DFT results

## CdZn3STe3 in Amm2
GGA-PBEsol results
ρ_calc: 5.546 g/cm³
average nearest-neighbour interatomic distance: 2.502 Å
unit-cell parameter a: 4.262 Å
lattice parameter b: 8.460 Å
cell length c: 12.02 Å
average distance d_avg from Zn to the 4 nearest atoms: 2.576 Å

## RhNiCuGa in F-43m, (110) slab, d_slab = 8.2 Å
r²SCAN results
remark: doubtful
density of electronic states g(E) within roughly 0.2 eV on either side of the Fermi level: 0.708 states/eV per atom

## PtS2Cl2 in C2/m, sheet, 2 layers
HSE06+D3 results
average nearest-neighbour interatomic distance: 2.213 Å
thickness d from the bottommost to the topmost atom: 11.30 Å
average spacing between neighboring layers: 6.900 Å

## NiAs-type NbS in P63/mmc, W substituting for Nb, 1 in 24
r²SCAN results
unit-cell parameter a: 3.293 Å
cell length c: 6.621 Å
avg. dopant–NN distance (6 neighbors): 2.497 Å
change in average atomic volume: -0.389 %

## Sc6RuCo in I4/mmm
GGA-PBEsol results
lowest optical phonon frequency at Γ (imaginary shown as negative): 123.4 cm^-1

## Ag2Cr2SiS6 in C2/m, (010) slab, d_slab = 10.2 Å
WC results
remark: not the ground state
valence band maximum below the vacuum level: 5.0 eV

## Pt8Cu in I4/mmm, neutral Pt vacancy (next to 2 Cu and 10 Pt), 27-atom cell, Pt-rich
HSE06 results
remark: doubtful: it includes the strain energy of another functional's geometry
defect formation enthalpy ΔH_f: 1.2 eV

## Ba2ZrTiO6 in Fm-3m, neutral Zr-on-Ba antisite, 30-atom cell, from the pure elements
SevenNet-l3i5+D3(BJ) (machine-learned potential) results
defect formation enthalpy ΔH_f: 3.0 eV

## MgZn3STe3 in Amm2, Se atom occupying a S lattice site (SeS), site fraction 1/4
HSE06 results
remark: doubtful: it includes the strain energy of another functional's geometry
ΔE_sub: -0.2 eV

## MnCu4ZnAl2 in P4/mmm, Cd atom occupying an Al lattice site (CdAl) (next to 8 Cu and 4 Mn), site fraction 1/8
GGA-PBEsol results
unit-cell parameter a: 3.995 Å
cell length c: 6.366 Å
avg. dopant–NN distance (12 neighbors): 2.713 Å
change in average atomic volume: 1.599 %

## VCoSi in R-3m, neutral H interstitial (H_i), 24-atom host supercell
r2SCAN+rVV10 results
total spin magnetic moment of the cell: 1 μB
largest atomic spin magnetic moment: 0.797 μB

## MnBiS2Br in C2/m, neutral S-site vacancy (VS) (4-fold site), 30-atom host supercell
HSE06 results
remark: not the ground state
calculated maximum bandgap in the neighbourhood of the Fermi energy: 1.507 eV
calculated electronic gap between occupied and empty levels: 1.507 eV
total spin magnetic moment of the cell: 30 μB
largest atomic spin magnetic moment: 4.596 μB

## NaZr2TiF11 in C2/m, O substituting for F (site 1 of 5), 1 in 22
r²SCAN results
calculated maximum bandgap in the neighbourhood of the Fermi energy: 3.783 eV
calculated electronic gap between occupied and empty levels: 0.000 eV

## Co2Pt2NiAl in C2/m, (010) surface, 7.4 Å film
r²SCAN results
density of electronic states g(E) within roughly 0.2 eV on either side of the Fermi level: 0.699 states/eV per atom
electron spin polarization in an energy window around E_F: -50.31 %
largest atomic spin magnetic moment: 2.084 μB

## SrHOBr in C2/m, (010) slab, d_slab = 8.5 Å
r2SCAN+D3(BJ) results
surface energy σ: 0.5 J/m^2

## BaSrCaAg3O6 in Cm
GGA-PBEsol results
calculated band gap E_g: 0.0 eV

## Ca2PdRh3Ge2P2 in C2
MACE-MPA-0 (machine-learned potential) results
V/N: 17 Å3/atom

## Ti2Fe3Pt4 in C2/m, (001) slab, d_slab = 15.3 Å
HISS results
density of electronic states g(E) within roughly 0.2 eV on either side of the Fermi level: 0.308 states/eV per atom
electron spin polarization in an energy window around E_F: 5.26 %
largest atomic spin magnetic moment: 3.574 μB

## ZrNi3Si2 in P6/mmm, Hf substituting for Zr, 1 in 6
r²SCAN results
unit-cell parameter a: 4.963 Å
cell length c: 3.619 Å
avg. dopant–NN distance (18 neighbors): 2.997 Å
change in average atomic volume: -0.211 %

## Zr2PdH2, (100)-oriented film, ca. 8 Å thick, outermost hydrogen exchanged for bromine
SOGGA results
work function Φ: 3.7 eV

## YBiO4 in C2/c
MACE-MPA-0+D3(BJ) (machine-learned potential) results
arithmetic mean of the Voigt and Reuss shear moduli: 54.40 GPa
VRH Young's modulus: 142.7 GPa
Poisson's ratio (Hill): 0.312
polycrystalline longitudinal elastic wave velocity v_l: 5.176 km s⁻¹
isotropic aggregate V_S: 2.707 km s⁻¹
elastic-constant Debye temperature T_D: 378.7 K

## LiAgAl2Se4 in I-42m
r²SCAN results
unit-cell parameter a: 5.541 Å
cell length c: 12.36 Å

## K2PtH4 in P4_2/mnm, (100) slab, d_slab = 5.6 Å
PET-MAD-S 1.6+D3(BJ) (machine-learned potential) results
surface energy σ: 0.3 J/m^2

## CrRh in P4/mmm
MACE-MPA-0 (machine-learned potential) results
elastic stiffness c44: 151.5 GPa
Poisson's ratio (Hill): 0.223
polycrystalline longitudinal elastic wave velocity v_l: 6.031 km s⁻¹
isotropic aggregate V_S: 3.603 km s⁻¹
elastic-constant Debye temperature T_D: 501.2 K